First-principles data

Calculations on TmTl(100) [Pm-3m] on MgO(100) [Fm-3m] with r2SCAN+rVV10 (remark: this method failed a lab check: work of separation) yield a work of separation of 1.05 J/m².